First-principles data

At the DFT (LDA) level, In3AlGaN5 [Cm, no. 8] (remark: doubtful: it includes the strain energy of another functional's geometry) shows an energy of mixing from In3Ga2N5 and In3Al2N5 in the Cm structure of 0.903 meV/atom.